Simulation summary

At the DFT-r2SCAN level, Cd substituting for Rh at an intrinsic stacking fault (ISF) on (111) in rhodium (space group No. 225) shows a Bader charge of Cd at the site nearest the fault plane of 0.46 e, a shortest interatomic distance from Cd at the site adjacent to the fault plane (closest site) of 2.735 angstrom, a cadmium Bader net charge away from the fault (bulk-like site) of 0.46 e, a dNN(Cd) far from the fault of 2.733 angstrom and a relaxation volume at a bulk-like site far from the fault plane of 4.8 Å3.
At the r²SCAN (VASP) level, Cd solute atom at an Au lattice site, coherent TB on (111), in gold (space group No. 225) shows a Bader charge of Cd at the site nearest the fault plane of 0.7 e, a minimum Cd–Au separation for the site nearest the fault plane of 2.923 angstrom, a Cd off-site displacement (site nearest the fault plane) of 0.00 angstrom, a cadmium Bader net charge away from the fault (bulk-like site) of 0.7 e, a smallest cadmium–gold separation well away from the fault of 2.921 angstrom and a Cd off-site displacement (far from the fault plane) of 0.00 angstrom.